First-principles data

r2SCAN with a full core hole gives an O atom (neighbours In at 2.05 Å (which has 5 O), In at 2.06 Å (4 O), In at 2.17 Å (5 O); 3.0 Å from the defect) at an O vacancy (charge +2; the missing O was bonded to 2 In, 1 Ga and 1 Zn; nearest metals In at 2.4 Å, In at 2.5 Å, Zn at 2.5 Å, Ga at 2.9 Å and Ga at 3.4 Å) in amorphous InGaZnO4 generated with a cooling rate of 3 K/ps (remark: such values missed their lab check; a learned potential made the glass) an O K-edge XAS onset shift vs. the same atom in the defect-free structure of -0.68 eV and a shift in the center of gravity of the O K-edge absorption relative to the same atom without the defect of 0.00 eV.